First-principles data

Formula & Space group & Theory & Largest local moment [Bohr magnetons] & Saturation magnetization [T] & Magnetic energy difference ΔE = E_other − EFM (lowest-energy other order) [meV per magnetic atom] \\
\hline
Zn₁₅Ni₁₃Co₂O₃₀(OH)₂ & Cm, no. 8 & r2SCAN+U & 2.59 & 0.00 & -4 \\